DFT results

DFT-HSE06 run on Ge₁₋ₓCₓ (x = 0.027) [#227], randomly substituted solid solution finished: L-valley energy gap measured from the VBM = 0.74 eV, separation between the VBM and the conduction-band edge close to wave vector (0.72, 0, 0) = 1.16 eV
DFT-HSE06 run on BaₓPb₁₋ₓTiO₃ (x = 0.095) [#99], randomly substituted solid solution finished: gaps to the conduction edge at other points (Z) = 3.13 eV
DFT-HSE06 run on GeₓSn₁₋ₓS (x = 0.25) [#62], randomly substituted solid solution finished: energy gap to the conduction band edge at the Γ point = 1.56 eV, separation between the VBM and the conduction-band edge close to wave vector (0, 0.38, 0.22) = 1.60 eV, separation between the VBM and the conduction-band edge close to wave vector (0, 0.48, 0.09) = 1.66 eV
DFT-HSE06 run on MgSe₁₋ₓSₓ (x = 0.756) [#216], randomly substituted solid solution finished: X-point conduction-band edge relative to the top of the valence band = 4.55 eV
DFT-HSE06 run on TiₓZr₁₋ₓS₂ (x = 0.897) [#164], randomly substituted solid solution finished: separation between the VBM and the conduction-band edge close to wave vector (0, 0.35, 0.33) = 0.93 eV
DFT-HSE06 run on Cu₂Si₀.₂₅Ge₀.₇₅Se₃ [#9], randomly substituted solid solution finished: E_c(k) − E_VBM at zone-boundary k = (0, 1, 0) = 0.98 eV
DFT-HSE06 run on ZnGeₓSi₁₋ₓAs₂ (x = 0.107) [#122], randomly substituted solid solution finished: separation between the VBM and the conduction-band edge close to wave vector (0.07, 0, 1) = 1.84 eV, E_c(k) − E_VBM at zone-boundary k = (0.5, 0.5, 0) = 1.90 eV
DFT-HSE06 run on YₓBi₁₋ₓVO₄ (x = 0.25) [#141], randomly substituted solid solution finished: energy gap to the conduction band edge at the Γ point = 4.20 eV, separation between the VBM and the conduction-band edge close to wave vector (0, 0, 0.19) = 4.28 eV
DFT-HSE06 run on GaP0.5As0.5 [P63mc], random alloy finished: separation between the VBM and the conduction-band edge close to wave vector (0.45, 0, 0.33) = 1.95 eV, energy of the lowest conduction band at M above the valence-band top = 2.04 eV
DFT-HSE06 run on Ti0.875Hf0.125O2 [Pbca], random alloy finished: separation between the VBM and the conduction-band edge close to wave vector (0.32, 0.04, 0) = 4.11 eV
DFT-HSE06 run on AlSb₁₋ₓAsₓ (x = 0.109) [#216], randomly substituted solid solution finished: L-valley energy gap measured from the VBM = 1.98 eV, separation between the VBM and the conduction-band edge close to wave vector (0.39, 0.39, 0.39) = 2.06 eV
DFT-HSE06 run on SrₓCa₁₋ₓTa₂O₆ (x = 0.25) [#62], randomly substituted solid solution finished: separation between the VBM and the conduction-band edge close to wave vector (0, 0.25, 0) = 5.32 eV
DFT-HSE06 run on AlₓGa₁₋ₓP (x = 0.108) [#216], randomly substituted solid solution finished: X-point conduction-band edge relative to the top of the valence band = 2.28 eV, L-valley energy gap measured from the VBM = 2.60 eV
DFT-HSE06 run on HfₓZr₁₋ₓS₂ (x = 0.743) [#164], randomly substituted solid solution finished: energy of the lowest conduction band at M above the valence-band top = 1.92 eV, separation between the VBM and the conduction-band edge close to wave vector (0, 0.29, 0.26) = 2.14 eV
DFT-HSE06 run on LuₓTb₁₋ₓVO₄ (x = 0.25) [#141], randomly substituted solid solution (remark: 4f levels left out) finished: separation between the VBM and the conduction-band edge close to wave vector (0, 0, 0.2) = 4.65 eV
DFT-HSE06 run on AlNb0.25Ta0.75O4 [C2/m], random alloy finished: separation between the VBM and the conduction-band edge close to wave vector (0.45, 0, 0.31) = 5.47 eV, separation between the VBM and the conduction-band edge close to wave vector (0.83, 0, −0.17) = 5.55 eV